HfTiIn2 [P4/mmm]
functional: r2SCAN meta-GGA
(ρλ)_max (worst transport axis): 20.5 ×10⁻¹⁶ Ω m²

Ti3Rh2Sn3 [P-62m]
functional: r2SCAN meta-GGA
elastic tensor component C11: 216 GPa
elastic tensor component C12: 97.8 GPa
elastic tensor component C13: 84.8 GPa
elastic tensor component C33: 232 GPa
elastic tensor component C44: 62.4 GPa

CaIn6Sn [P4/mmm]
functional: r2SCAN meta-GGA
In 5s orbital occupancy per atom: 1.4
band center ε_5s − EF of occupied In states: -4.69 eV
In 5p orbital occupancy per atom: 1.9
band center ε_5p − EF of occupied In states: -3.19 eV
Sn 5s orbital occupancy per atom: 1.6
band center ε_5s − EF of occupied Sn states: -6.42 eV

FrZn2F6 [P-31m]
functional: r2SCAN meta-GGA
local magnetic moment on Zn: 0.16 μB
local magnetic moment on F: 0.12 μB

ScV2Ga4 [I4/mmm]
functional: r2SCAN meta-GGA
mean atoms-in-molecules (AIM) basin volume for Sc: 11.7 Å³
mean atoms-in-molecules (AIM) basin volume for V: 12.2 Å³
mean atoms-in-molecules (AIM) basin volume for Ga: 18.4 Å³

Mg3Ta6O11 [P-3m1]
functional: r2SCAN meta-GGA
Vzz at the Ta nucleus: -30.4 ×10²¹ V/m²
EFG asymmetry parameter η at the Ta site: 0.18
modulus of the tantalum nuclear quadrupole coupling e²Qq/h: 2332 MHz
Ta NQR frequency ν_NQR (highest line): 498 MHz

Mn2RhIr9 [P4/mmm]
functional: r2SCAN meta-GGA
Mn 3d projected DOS at the Fermi level (states/eV per Mn atom): 0.55
Rh 4d projected DOS at the Fermi level (states/eV per Rh atom): 0.83
Ir 5d projected DOS at the Fermi level (states/eV per Ir atom): 0.88

monoclinic GeAs
functional: r2SCAN+rVV10
arsenic 4p band centre (filled states only, valence band top at zero): -3.37 eV

Ir8Cu [I4/mmm]
functional: r2SCAN meta-GGA
electronic density of states at the Fermi level N(EF): 0.98 per eV per atom

TmTaO4 [P2/c]
functional: r2SCAN meta-GGA
⟨q_Bader⟩(Tm): 2.27 e
⟨q_Bader⟩(Ta): 2.98 e
⟨q_Bader⟩(O): -1.31 e

Mg2IrIn [P6_3/mmc]
functional: r2SCAN meta-GGA
electronic density of states at the Fermi level N(EF): 0.45 per eV per atom

CuCrAsO6 [P4_2nm]
functional: r2SCAN+U
shear modulus of elasticity: 88.7 GPa
Young's modulus: 235 GPa
Poisson coefficient: 0.33
density: 5.64 g/cm^3
bulk modulus under hydrostatic loading: 222 GPa
universal anisotropy factor AU: 2.1

Sr3Ca3Ru4O14 [P1]
functional: r2SCAN meta-GGA
bulk elastic modulus: 162 GPa

Cs3PmAc2Se6 [C2/m]
functional: r2SCAN+rVV10
electron density-of-states effective mass: 1.2 m_e
effective conduction band density of states (300 K): 3.2e+19 cm⁻³
energy of the next conduction band above the lowest one: 0.36 eV
hole effective mass: 1.2 m_e
density of states effective mass of holes: 2.3 m_e
valence band effective density of states Nv at 300 K: 8.5e+19 cm⁻³

HfZrN2 [P6_3/mmc]
functional: r2SCAN meta-GGA
Drude plasma energy ħΩ_p: 1.74 eV
root-mean-square Fermi velocity: 4.77 ×10⁵ m/s
ρ0 × λ: 83.8 ×10⁻¹⁶ Ω m²
smallest intraband plasma frequency: 1.36 eV
largest principal value of ωp: 2.31 eV
resistivity–mean free path product along the best axis: 55.6 ×10⁻¹⁶ Ω m²

Mg5ZnSn4 [P4/mmm]
functional: r2SCAN meta-GGA
N(EF) including spin-orbit coupling: 0.41 per eV per atom